[r2SCAN meta-GGA] orthorhombic hafnium monosilicide (HfSi) (space group Cmcm), (010) slab, Si termination above Hf: work function = 4.51 eV
[r2SCAN meta-GGA] CuAsSe (space group Pbcn), (001) surface, ending in Cu over AsSe and Se: work function = 5.15 eV